Formula  Symmetry  System  Method  Surface energy γ [J m⁻²]
LiBaLuS3  #12  (100) surface plane  r2SCAN  0.49
Ca7PbCu16S16  P-3m1  (01-12) surface  r2SCAN  0.45
Y15ScMo16O48  #8  (010) surface plane  r²SCAN+U  1.62
Th2CI3  #60  (210) surface plane  r²SCAN+D4  0.16